TiHfTe₄, two-dimensional crystal / HSE / ionization potential (IP) 4.82 eV
Ir₃Cu (space group Pm-3m) / GGA-PBEsol / volume per atom 13.6 Å³/atom
WSeTe (space group P-3m1), two-dimensional crystal, 2 ML / PBE+D3(BJ) (remark: doubtful) / conduction band minimum below the vacuum level 4.43 eV
Bi₄AsTe₄I (space group C2/m), (010) facet, 8.7-Å-thick slab / LDA / calculated electronic band gap 0.30 eV
naquite (iron monosilicide) / GGA-PBEsol / unit-cell edge length a 4.423 Å / density 6.444 g/cm³ / mean nearest-neighbor separation 2.269 Å / shortest interatomic distance 2.269 Å [measured: a = 4.483 Å (B20), density 6.1 g/cm³ (300 K)]
MoW₃Se₄Te₄ (space group Pm), neutral Te monovacancy (site 1 of 4), 24 atoms per supercell / LDA / calculated energy of the lowest unoccupied state relative to the highest occupied state 0.000 eV
CoFeMo₂Cr₂B₄ (space group P2/m) / GGA-PBE / mean Mo–neighbor distance (6 nearest neighbors) 2.303 Å / mean Cr–neighbor distance (6 nearest neighbors) 2.236 Å
Ge5Si (space group Cm), neutral Ge vacancy (next to 4 Ge), under +1% of biaxial strain in the (001) plane, 30-atom cell, Si-rich / GGA-PBE (remark: doubtful: it includes the strain energy of another functional's geometry) / formation enthalpy 2.30 eV
germanium telluride, (11-20) slab, thickness of about 13 Å, with substitution of the outermost Ge by Cd / GGA-PBE / ionization potential (IP) 4.68 eV
CaF2 (space group Fm-3m), (111) surface, 15.7 Å film / r²SCAN / ionization potential (IP) 8.50 eV [measured: CaF2 (Fm-3m): ionisation energy 11.96 eV (printed as work function, counted from valence band top)]
AlGaN₂ (space group Pmn2₁), (100) facet, 9.5-Å-thick slab / HSE06@PBE / ionization potential (IP) 6.77 eV
Hg₄MgTe₅ (space group I-4m2), (100) facet, 4.6-Å-thick slab / r2SCAN+rVV10 / ionization potential (IP) 5.33 eV